Simulation summary

crystal, space group, case, functional, remark, result
SrSeO4, I41/a, "(001) surface plane, 12.1 Å film", MACE-MPA-0 (machine-learned potential), -, surface energy per unit area 0.43 J m⁻²
ThNCl, P4/nmm, "(100) surface, 12.1 Å film", HSE12+SOC, doubtful: it includes the strain energy of another functional's geometry, surface energy per unit area 0.93 J m⁻²
titanium palladium germanide TiPdGe, P-62m, "Pd-site Fe (FePd), 1 in 9", PBEsol, -, DOS near EF (about ±0.4 eV) 0.616 states/eV per atom; spin polarisation near the Fermi level 0.02 %; total magnetic moment per cell 0.925 μ_B; highest spin magnetic moment among all atomic sites 1.003 μ_B
Ag3AuSe2, R32, "Zn substituting for Au, 1 in 4", r2SCAN, -, ΔE_sub 0.41 eV
SrBiO2Br, P21/m, "(010) surface, 4.2 Å film", PBEsol+D3(BJ), -, electron affinity (EA) 2.94 eV
MgY2, Cmcm, "(001) surface, 5.4 Å film", PBEsol, -, DOS near EF (about ±0.2 eV) 1.304 states/eV per atom
indium copper gallium oxide InCuGa2O4, C2/m, "neutral vacancy on the In sublattice (VIn), 32-atom cell", r²SCAN+SOC, -, DOS near EF (about ±0.4 eV) 0.096 states/eV per atom
Ag-Cu compound Ag4Cu3, C2/m, "(001) surface plane, 22.6 Å film", r²SCAN+D4, -, surface energy per unit area 1.31 J m⁻²
hafnium vanadium tantalum carbide Hf2VTa6C6, Immm, -, MS-PBEl, -, magnetization M 0.00 μ_B/atom
Sr-Ca-Mg compound Sr14CaMg, P4/mmm, "neutral vacancy on the Sr sublattice (VSr) (site 5 of 5), 32-atom cell", r2SCAN, -, DOS near EF (about ±0.4 eV) 1.230 states/eV per atom
Mo-Al compound MoAl5, P6322, "Mo-site Au (AuMo), 1 in 8", mBEEF, -, DOS near EF (about ±0.4 eV) 0.226 states/eV per atom
La2InGe2, P4/mbm, "Zr substituting for La, 12.5% Zr", r2SCAN, -, "a 7.691 Å; lattice parameter c 4.335 Å; ⟨dNN⟩ (dopant site, 15-fold coordination) 3.446 Å; atomic volume change ΔΩ/Ω0 -3.241 %"
mercury zinc sulfide HgZn2S3, -, "film with its surfaces parallel to the (11-20) planes, about 8 Å thick (on the ordered crystal's own axes)", PBEsol+D3(BJ), -, "calculated direct gap Eg,dir 1.620 eV"
Rh-Co compound Rh2Co5, R-3m, "(11-20) surface plane, 3.8 Å film", r2SCAN, -, surface energy per unit area 2.39 J m⁻²
barium magnesium fluoride Ba2MgF6, I4/mmm, -, HSE06, -, ΔEf -3.90 eV per atom
potassium gold carbide KAuC2, P4/mmm, -, HSE06, -, a 4.323 Å; lattice parameter c 5.205 Å; volumetric mass density 4.440 g/cm3; average nearest-neighbor distance 1.893 Å; minimum interatomic distance 1.235 Å
magnesium mercury iodide MgHgI2, P63/mmc, "neutral vacancy on the I sublattice (VI), 32-atom cell, from the pure elements", r2SCAN, -, formation energy 3.54 eV
Ta-Nb compound Ta2Nb5, R-3m, "(0001) surface plane, 13.3 Å film", r²SCAN+SOC, -, calculated energy band gap 0.00 eV
Y4PSe2S, P2/m, "S-site Br (BrS), 1 in 4", BEEF-vdW, -, ΔE_sub 2.26 eV
infinite-layer CuSrO2, P4/mmm, "Cu-site Te (TeCu), 1 in 8", r2SCAN, "doubtful: the average over energy may be far from the value at the Fermi level itself, and can even change the other way", DOS near EF (about ±0.4 eV) 0.145 states/eV per atom
PbSrTeO6, P312, "neutral native Sr interstitial (Sr_i), 27-atom cell, from the pure elements", AM05, doubtful: it includes the strain energy of another functional's geometry, formation energy -2.91 eV
Al5As4Sb, Cm, "neutral vacancy on the As sublattice (VAs) (site 4 of 4), 50-atom cell", r2SCAN, -, total magnetic moment per cell 1 μ_B; highest spin magnetic moment among all atomic sites 0.132 μ_B
cadmium mercury selenide Cd2HgSe3, P21, "neutral vacancy on the Hg sublattice (VHg), 24-atom cell, from the pure elements", r2SCAN, -, formation energy 2.61 eV
Nb-Pd-Al compound NbPd2Al3, P4/mmm, "Nb-site Hf (HfNb), 1 in 4", r2SCAN, -, DOS near EF (about ±0.4 eV) 0.349 states/eV per atom
titanium molybdenum selenide TiMo2Se6, P3m1, "Se-site As (AsSe) (site 6 of 6), 1 in 24", PET-OMat-S (machine-learned potential), doubtful: it includes the strain energy of another functional's geometry, ΔE_sub 1.21 eV
calcium yttrium gold germanide CaYAuGe, F-43m, "(110) surface plane, 7.5 Å film", r2SCAN, -, electron work function 3.44 eV
Y-Ag-Cu compound YAgCu, I4mm, "(110) surface plane, 5.0 Å film", HSE06, doubtful: it includes the strain energy of another functional's geometry, surface energy per unit area 0.96 J m⁻²
Sn3Si3N8, Pm, -, PBEsol, -, average volume per atom 13.2 Å3/atom
Ru-Rh-Pt compound Ru5Rh4Pt, Pm, "neutral vacancy on the Ru sublattice (VRu) (site 3 of 5), 40-atom cell", r2SCAN, -, DOS near EF (about ±0.4 eV) 1.150 states/eV per atom
Pd-In compound Pd3In, Pm-3m, -, TM, -, DOS near EF (about ±0.4 eV) 0.754 states/eV per atom
yttrium bismuth selenide Y6BiSe5, C2/m, "(010) surface plane, 6.1 Å film", HISS, doubtful: it includes the strain energy of another functional's geometry, surface energy per unit area 0.93 J m⁻²
Hf2Ti2Se7Te, Pm, -, rVV10, -, ΔEf -1.10 eV per atom